Computed values

monoclinic Mg2NiTa2O8 [C2/c, monoclinic] (at 600 K) was studied in r²SCAN+U, where its cubic forces at classical thermal displacements percent of harmonic equals 21, its four phonon percent of heat carrying phonons scattering equals 9 and its tunnelling percent of conductivity equals 26.
Within PBEsol+U, rhombohedral Sr3CaIrO6 [R-3c, rhombohedral] is found to have a highest polar longitudinal frequency of 582 cm-1.
Within DFT (r2SCAN), monoclinic NaGeSbO5 [C2/c, monoclinic] is found to have a calculated band gap of 3.03 eV.
Holes in the valence band of cubic barium bismuthate [Fm-3m, cubic] was studied in r²SCAN + SOC (remark: The undoped crystal's own electrons and holes change the coefficient by 10 μV/K or more up to 10²⁰ per cm³ at 300 K, up to 10²¹ at 600 K and up to 10²¹ at 900 K, and the second set's often at heavier doping and lower temperature too. Those values, of which some even have their sign reversed, hang on the overlap, and on giving electrons and holes the same relaxation time. r2SCAN can close a real gap. HSE06 gives these bands a gap of 0.26 eV), where its highest power factor over relaxation time (with a coefficient of at least 100 microvolt per K, 600 K) equals 42 ×10¹⁰ W/(m K² s).
Holes in the valence band of tetragonal Al2GeSe [I-42d, tetragonal] was studied in r²SCAN + SOC, where its highest power factor over relaxation time (300 K) equals 30 ×10¹⁰ W/(m K² s), its highest power factor over relaxation time (600 K) equals 61 ×10¹⁰ W/(m K² s) and its highest power factor over relaxation time (900 K) equals 82 ×10¹⁰ W/(m K² s).
Within DFT (r2SCAN), hexagonal CsV3O6(SeO3)2 [P6_3, hexagonal] (at 300 K) is found to have a lattice thermal conductivity (a) of 2.3 W/(m K), a lattice thermal conductivity (b) of 2.3 W/(m K) and a lattice thermal conductivity (c) of 1.3 W/(m K).
Within r²SCAN+U and HSE06, FeSnSbO6 [P42nm] is found to have a strongest infrared line of 441 cm-1, a strongest infrared line's intensity of 2503 km/mol, a total infrared intensity of 7881 km/mol and a highest polar longitudinal frequency of 765 cm-1.
Within r²SCAN + SOC, cubic HfRh3B [Pm-3m, cubic] (remark: The undoped crystal's own electrons and holes change the coefficient by 10 μV/K or more up to 10²⁰ per cm³ at 300 K, up to 10²¹ at 600 K and up to 10²¹ at 900 K, and the second set's often at heavier doping and lower temperature too. Those values, of which some even have their sign reversed, hang on the gap, and on giving electrons and holes the same relaxation time. r2SCAN usually makes a gap too narrow. HSE06 gives these bands a gap of 0.11 eV) is found to have a undoped Seebeck coefficient (300 K) of 0 μV/K, a undoped Seebeck coefficient (600 K) of -13 μV/K and a undoped Seebeck coefficient (900 K) of -20 μV/K.
Sr3B6O11F2 [P21] was studied in DFT (r2SCAN), where its elastic constant (C11) equals 173 GPa, its elastic constant (C12) equals 43.7 GPa, its elastic constant (C13) equals 82.3 GPa, its elastic constant (C22) equals 219 GPa, its elastic constant (C23) equals 67.5 GPa and its elastic constant (C33) equals 96.7 GPa.
hexagonal Mn3Al9Si [P6_3/mmc, hexagonal] (at 300 K) was studied in DFT (r2SCAN), where its cubic forces at classical thermal displacements percent of harmonic equals 15, its four phonon percent of heat carrying phonons scattering equals 6 and its tunnelling percent of conductivity equals 6.
Within r²SCAN+U, delafossite silver chromite [R-3m, rhombohedral] is found to have an isochoric specific heat at 298 K of 0.396 J/(g K).
Within HSE06 + SOC, holes in MgCu4Sn [F-43m] is found to have a Seebeck coefficient at 600 K (doping 1e+18 per cm³) of 11 μV/K, a Seebeck coefficient at 600 K (doping 1e+19 per cm³) of 12 μV/K, a Seebeck coefficient at 600 K (doping 1e+20 per cm³) of 12 μV/K and a Seebeck coefficient at 600 K (doping 1e+21 per cm³) of 15 μV/K.